DFT results

| crystal | space group | case | theory | computed lowest direct band-gap energy E<sub>dir</sub> [eV] | expt. |
|---|---|---|---|---|---|
| Cd<sub>2</sub>SeTe<sub>2</sub>Zn | Imm2, No. 44 | under biaxial strain of +1% in the (100) plane | GLLB-SC | 1.048 | - |
| Cl<sub>8</sub>HgRb<sub>4</sub>Zn | Pm, No. 6 | lattice parameters set to Cs<sub>4</sub>ZnHgCl<sub>8</sub> values | PBEsol | 3.102 | - |
| K2GeO3 | C2/c | - | PBE | 2.602 | - |
| Hf2ZrGeO8 | P2 | - | HSE06 | 5.568 | - |
| stannite AZTS | - | (100) plane strained biaxially by +2.4%, remaining dimensions unchanged | HSE06@PBE | 1.137 | - |
| 21R-carborundum | R3m, No. 160 | ε_[0001] = -0.5%, uniaxial | GFN1-xTB (tight binding) | 2.974 | unstrained SiC (cubic, F-43m): smallest direct gap 6.0 eV (300 K) |
| defect chalcopyrite mercury selenogallate | - | - | HSE06@PBE | 1.777 | smallest direct gap 1.95 eV (thiogallate, 300 K, optical) |
| BaO<sub>6</sub>SnTi<sub>2</sub> | P4/mmm, No. 123 | lattice parameters set to PbTi<sub>2</sub>SnO<sub>6</sub> values | HSE06 | 2.501 | - |
| lead dichloride (PbCl<sub>2</sub>) | P6<sub>3</sub>mc, No. 186 | - | vdW-DF-cx | 3.080 | PbCl2 (orthorhombic, Pnma): band gap 4.86 eV (5 K, from n=1 and n=2 excitons, assumed hydrogenic, exciton series) |
| LaAgOS | P3m1 | - | HSE06@PBE | 1.323 | - |
| As<sub>2</sub>CaGaLi | P3m1, No. 156 | - | r²SCAN0 | 1.141 | - |
| ordered Sc<sub>0.25</sub>Al<sub>0.75</sub>N | Pm-3m, No. 221 | - | GW (G₀W₀@PBE) | 3.549 | - |